Computed values

[EAM (force field)] Ta2W3Ti2 [R-3m, #166]: compression modulus = 203 GPa
[MACE-MPA-0 (machine-learned potential)] VFe5Al2 [R-3m, #166]: compression modulus = 192 GPa
[PET-OMat-S (machine-learned potential)] BaCuZnGe2 [I-4m2, #119]: compression modulus = 58 GPa
[SevenNet-l3i5 (machine-learned potential)] CuHg2GaS4 [Ama2, #40]: compression modulus = 60 GPa
[PET-OMat-S (machine-learned potential)] Sc5Bi4S [I4/mmm]: compression modulus = 59 GPa
[DFT-r2SCAN] CaSe2 [C2/c]: compression modulus = 43 GPa
[MACE-MPA-0 (machine-learned potential)] Sc5Ga2C3 [R-3m, #166]: compression modulus = 80 GPa
[DFT-r2SCAN] Rh2CoGe [I4/mmm, #139] (remark: doubtful: it relaxed to a cell whose proportions differ from the given one's by over 8%): compression modulus = 220 GPa